r2SCAN predicts that RbAgO (I4/mmm) has an electron effective mass of 0.58 m0.
PBE gives Li4AgF5 (#12) (ε_biax = -1.5% in the (001) plane) an electron effective mass of 1.05 m0.
r2SCAN+rVV10 predicts that GaAl2SbAs2 (#156) (remark: doubtful: the gap is so narrow that the bands may be inverted) has an electron effective mass of 0.07 m0.
PW91 gives a sheet of Ga2Te2ClI (+0.75% biaxial strain in its plane) (remark: doubtful: the k-points may have missed a band edge, or a crossing of bands) an electron effective mass of 0.36 m0.
PBE predicts that cubic ZrO2 (Fm-3m) has an electron effective mass of 0.79 m0.
PBE gives PbCd2F6 (#139) an electron effective mass of 0.46 m0.
revPBE gives Be3MgO4 (I-42m) an electron effective mass of 0.45 m0.
rev-vdW-DF2 gives CdSnO2 (P4mm) an electron effective mass of 0.38 m0.